DFT-r2SCAN run on SrPdGa2Si [Imm2] (remark: metallic, and in good metals electrons carry most of the heat) finished: B/G = 2.05, longitudinal elastic wave velocity (vl) = 4.64 km s⁻¹, sound velocity vT (shear mode) = 2.52 km s⁻¹, average sound velocity = 2.81 km s⁻¹, Debye temperature (ΘD) = 312 K, lower limit of lattice thermal conductivity = 0.75 W m⁻¹ K⁻¹
r2SCAN+U run on ZnFe(CO3)2 [P-1] finished: B/G = 2.60, longitudinal elastic wave velocity (vl) = 6.85 km s⁻¹, sound velocity vT (shear mode) = 3.45 km s⁻¹, average sound velocity = 3.87 km s⁻¹, Debye temperature (ΘD) = 543 K, lower limit of lattice thermal conductivity = 1.7 W m⁻¹ K⁻¹
r2SCAN+rVV10 run on Sc3CF3 [R-3] (remark: metallic, and in good metals electrons carry most of the heat) finished: B/G = 1.82, longitudinal elastic wave velocity (vl) = 6.04 km s⁻¹, sound velocity vT (shear mode) = 3.40 km s⁻¹, average sound velocity = 3.78 km s⁻¹, Debye temperature (ΘD) = 478 K, lower limit of lattice thermal conductivity = 1.3 W m⁻¹ K⁻¹
DFT-r2SCAN run on SrNbSi2O7 [C2] finished: B/G = 2.25, longitudinal elastic wave velocity (vl) = 7.41 km s⁻¹, sound velocity vT (shear mode) = 3.92 km s⁻¹, average sound velocity = 4.38 km s⁻¹, Debye temperature (ΘD) = 560 K, lower limit of lattice thermal conductivity = 1.6 W m⁻¹ K⁻¹
r2SCAN+U run on NiIn(BO3)2 [P-1] finished: B/G = 1.96, longitudinal elastic wave velocity (vl) = 7.30 km s⁻¹, sound velocity vT (shear mode) = 4.02 km s⁻¹, average sound velocity = 4.48 km s⁻¹, Debye temperature (ΘD) = 631 K, lower limit of lattice thermal conductivity = 1.9 W m⁻¹ K⁻¹
DFT-r2SCAN run on Ca2TaPt4Ga3 [P-4m2] (remark: metallic, and in good metals electrons carry most of the heat) finished: B/G = 3.42, longitudinal elastic wave velocity (vl) = 4.00 km s⁻¹, sound velocity vT (shear mode) = 1.84 km s⁻¹, average sound velocity = 2.07 km s⁻¹, Debye temperature (ΘD) = 231 K, lower limit of lattice thermal conductivity = 0.60 W m⁻¹ K⁻¹
DFT-r2SCAN run on Nb2MoRu [P4/mmm] (remark: metallic, and in good metals electrons carry most of the heat) finished: B/G = 2.38, longitudinal elastic wave velocity (vl) = 6.17 km s⁻¹, sound velocity vT (shear mode) = 3.20 km s⁻¹, average sound velocity = 3.58 km s⁻¹, Debye temperature (ΘD) = 421 K, lower limit of lattice thermal conductivity = 1.1 W m⁻¹ K⁻¹
DFT-r2SCAN run on Hf3Ni2Pd2As4 [Pm] (remark: metallic, and in good metals electrons carry most of the heat) finished: B/G = 2.26, longitudinal elastic wave velocity (vl) = 4.66 km s⁻¹, sound velocity vT (shear mode) = 2.46 km s⁻¹, average sound velocity = 2.75 km s⁻¹, Debye temperature (ΘD) = 319 K, lower limit of lattice thermal conductivity = 0.81 W m⁻¹ K⁻¹
DFT-r2SCAN run on Ca2CuZn7 [P-4m2] (remark: metallic, and in good metals electrons carry most of the heat) finished: B/G = 5.49, longitudinal elastic wave velocity (vl) = 3.74 km s⁻¹, sound velocity vT (shear mode) = 1.43 km s⁻¹, average sound velocity = 1.63 km s⁻¹, Debye temperature (ΘD) = 184 K, lower limit of lattice thermal conductivity = 0.53 W m⁻¹ K⁻¹
r2SCAN+U run on Mg2FeAsO6 [R3] finished: B/G = 1.85, longitudinal elastic wave velocity (vl) = 8.29 km s⁻¹, sound velocity vT (shear mode) = 4.65 km s⁻¹, average sound velocity = 5.17 km s⁻¹, Debye temperature (ΘD) = 720 K, lower limit of lattice thermal conductivity = 2.1 W m⁻¹ K⁻¹
r2SCAN+U run on YCr3(BO3)4 [R32] finished: B/G = 2.57, longitudinal elastic wave velocity (vl) = 8.45 km s⁻¹, sound velocity vT (shear mode) = 4.28 km s⁻¹, average sound velocity = 4.80 km s⁻¹, Debye temperature (ΘD) = 670 K, lower limit of lattice thermal conductivity = 2.1 W m⁻¹ K⁻¹
DFT-r2SCAN run on Sr2Au5Al5 [Amm2] (remark: metallic, and in good metals electrons carry most of the heat) finished: B/G = 2.20, longitudinal elastic wave velocity (vl) = 3.92 km s⁻¹, sound velocity vT (shear mode) = 2.08 km s⁻¹, average sound velocity = 2.33 km s⁻¹, Debye temperature (ΘD) = 253 K, lower limit of lattice thermal conductivity = 0.60 W m⁻¹ K⁻¹
DFT-r2SCAN run on Y4Zn2S [C2/m] (remark: metallic, and in good metals electrons carry most of the heat) finished: B/G = 1.81, longitudinal elastic wave velocity (vl) = 4.75 km s⁻¹, sound velocity vT (shear mode) = 2.68 km s⁻¹, average sound velocity = 2.98 km s⁻¹, Debye temperature (ΘD) = 304 K, lower limit of lattice thermal conductivity = 0.66 W m⁻¹ K⁻¹
DFT-r2SCAN run on Sc3AsP2 [P-3m1] (remark: metallic, and in good metals electrons carry most of the heat) finished: B/G = 1.49, longitudinal elastic wave velocity (vl) = 6.94 km s⁻¹, sound velocity vT (shear mode) = 4.13 km s⁻¹, average sound velocity = 4.57 km s⁻¹, Debye temperature (ΘD) = 507 K, lower limit of lattice thermal conductivity = 1.2 W m⁻¹ K⁻¹
DFT-r2SCAN run on NbPd2Pt2 [C2/m] (remark: metallic, and in good metals electrons carry most of the heat) finished: B/G = 2.77, longitudinal elastic wave velocity (vl) = 4.82 km s⁻¹, sound velocity vT (shear mode) = 2.38 km s⁻¹, average sound velocity = 2.67 km s⁻¹, Debye temperature (ΘD) = 319 K, lower limit of lattice thermal conductivity = 0.86 W m⁻¹ K⁻¹
DFT-r2SCAN run on LaIrIn4Ga [P4/mmm] (remark: metallic, and in good metals electrons carry most of the heat) finished: B/G = 1.75, longitudinal elastic wave velocity (vl) = 3.96 km s⁻¹, sound velocity vT (shear mode) = 2.25 km s⁻¹, average sound velocity = 2.50 km s⁻¹, Debye temperature (ΘD) = 261 K, lower limit of lattice thermal conductivity = 0.57 W m⁻¹ K⁻¹